## Ba2RhAg in No. 160
r2SCAN+rVV10 results
CIELAB lightness L*: 73
CIELAB a* (+ red, − green): 0.00
CIE b*: -3
colour coordinate C* (CIELAB): 3

## TiCo2Al3 in No. 123
r2SCAN meta-GGA results
ΔHf: -0.49 eV per atom